compound & space group & method & bulk modulus B [GPa] \\
\hline
orthorhombic Sc3PdSe & Cmcm, No. 63 & r2SCAN meta-GGA & 83 \\
triclinic Ca2Cr2O7 & P-1, No. 2 & r2SCAN+U & 81 \\
rhombohedral K2MnU3O11 & R-3c, No. 167 & r2SCAN+U & 103 \\
Sr4Sn4O11 & P1 & r2SCAN meta-GGA & 100 \\
monoclinic CsK2Mn3(P2O7)2Cl & P2/c, No. 13 & r2SCAN+U & 44 \\
tetragonal V4Ru5Pd & P4/mmm, No. 123 & r2SCAN meta-GGA & 244 \\
cubic Ti2WAl & Fm-3m, No. 225 & r2SCAN meta-GGA & 166 \\
monoclinic Ca3Ga & P2_1/m, No. 11 & r2SCAN meta-GGA & 23 \\
NbVC & P3m1 & r2SCAN meta-GGA & 228 \\
rhombohedral RhIr2Pd & R-3m, No. 166 & r2SCAN meta-GGA & 301 \\
ZrZnGaAl & Pmmm & r2SCAN meta-GGA & 113 \\
BaMg2Au2Sn2 & R-3m & r2SCAN meta-GGA & 54 \\
cubic Ti3V3C & Fd-3m, No. 227 & r2SCAN meta-GGA & 158 \\
cubic Mg7Bi & Fm-3m, No. 225 & r2SCAN meta-GGA & 42 \\
Ba2YTe3 & C2/m & r2SCAN+rVV10 & 42 \\
triclinic CuMn2(PO4)2 & P-1, No. 2 & r2SCAN+U & 88 \\